| crystal | case | functional | remark | result |
|---|---|---|---|---|
| a 5-layer stack of WSe2 in AbA BcB CaC AbA BaB stacking | sites lettered from the bottom, anions in capitals | rev-vdW-DF2 with spin-orbit coupling | not checked against measurements | valence band maximum at the Γ point with respect to the top-surface vacuum level -5.071 eV; projected weight of the highest-energy valence band state on layer 1 from the bottom 1 %; projected weight of the highest-energy valence band state on layer 2 from the bottom 8 %; projected weight of the highest-energy valence band state on layer 3 from the bottom 32 %; projected weight of the highest-energy valence band state on layer 4 from the bottom 46 %; projected weight of the highest-energy valence band state on layer 5 from the bottom 13 % |
| K adatom on free-standing 1T-phase PtSe2 monolayer with a single Pt monovacancy | in its adsorbed configuration, reached from the upper face | r2SCAN+rVV10 | - | net Bader charge of K 0.87 e; Hirshfeld moment on K 0.01 Bohr magnetons; total spin moment M_tot 1 Bohr magnetons; nearest-neighbor K–Se distance 3.15 Å |